Calculated properties

r²SCAN run on cubic CrMn [Pm-3m] finished: saturation magnetic polarisation Js = 0.30 T, P(EF) = -2 %
r²SCAN+rVV10 run on Ba2BiSbSe5 [Cmc21] finished: barium 5d density of states at the Fermi energy per eV per barium atom = 0.005, bismuth 6s density of states at the Fermi energy per eV per bismuth atom = 0.00, bismuth 6p density of states at the Fermi energy per eV per bismuth atom = 0.030, antimony 5s density of states at the Fermi energy per eV per antimony atom = 0.011, antimony 5p density of states at the Fermi energy per eV per antimony atom = 0.014, selenium 4p density of states at the Fermi energy per eV per selenium atom = 0.014
r²SCAN run on orthorhombic Pd2PtCu3 [Cmmm] finished: N(EF) with SOC = 0.59 per eV per atom
HSE run on Tb16B4Br23 [C2/m] (remark: 4f levels left out) finished: calculated bandgap Eg for a single spin orientation = 0.31 eV
HSE run on trigonal RbLiNbF6 [P-31c] finished: calculated minimum direct band gap = 2.44 eV
r²SCAN run on cubic Ca2AgIn [Fm-3m] finished: occupation n_4d per Ag atom = 9.9, occupied Ag 4d band center relative to the Fermi level = -4.62 eV, occupation n_5s per In atom = 1.6, occupied In 5s band center relative to the Fermi level = -5.27 eV, occupation n_5p per In atom = 3.4, occupied In 5p band center relative to the Fermi level = -1.18 eV
r²SCAN run on Ba2Zn2In [Immm] finished: elastic modulus c44 = 11.8 GPa, elastic modulus c55 = 9.0 GPa, elastic modulus c66 = 25.2 GPa
r²SCAN+rVV10 run on orthorhombic Ba4BiS2 [Cmcm] finished: Pugh's ratio B/G = 1.90, compressional wave velocity = 3.33 km s⁻¹, vt = 1.85 km s⁻¹, mean sound velocity vm = 2.06 km s⁻¹, Debye temperature TD = 181 K, minimum lattice thermal conductivity = 0.34 W m-1 K-1
r²SCAN+U+rVV10 run on Na3VCl6 [C2] finished: onset of opposite-spin states below the top of the valence band = 0.94 eV, energy separation between the spin-up and spin-down conduction band minima = 1.23 eV
r²SCAN run on orthorhombic Hf2ZrIr [Cmcm] finished: perceptual lightness L* = 78, CIELAB a* (+ red, − green) = -1, CIELAB b* = 5, C* = 5
r²SCAN+rVV10 run on monoclinic Na4SrGe2Se6 [C2] finished: me* at 2° from the (100) plane normal = 0.58 m₀, electron m* (∥ b) = 0.60 m₀, effective mass mn* for electrons 2° away from the c axis = 1.3 m₀
r²SCAN run on triclinic Zn3(HPO4)(SeO3)2·H2O [P-1] finished: heat of formation = -1.44 eV atom⁻¹
r²SCAN run on triclinic Ag5F7 [P-1] finished: largest sphere-integrated spin magnetic moment = 0.45 μB
r²SCAN+rVV10 run on monoclinic Rb2YBiTe4 [P2/m] finished: electron m* (∥ b) = 0.16 m₀, electron effective mass at 5° from the a axis = 0.33 m₀, effective electron mass at 5° to the ab-plane normal = 0.85 m₀
r²SCAN run on tetragonal Sr2Pt3AlSi4 [P-4m2] finished: width of the hyperbolic region = 0.00 eV, mean imaginary dielectric constant ε₂ due to interband transitions at wavelengths of 800 to 2500 nm = 30
r²SCAN run on monoclinic Ca2ErRuO6 [P2_1/c] finished: occupation n_5d per Er atom = 1.3, erbium 5d band centre (filled states only, valence band top at zero) = -3.16 eV, occupation n_4d per Ru atom = 5.5, ruthenium 4d band centre (filled states only, valence band top at zero) = -4.17 eV, occupation n_2p per O atom = 5.0, oxygen 2p band centre (filled states only, valence band top at zero) = -2.56 eV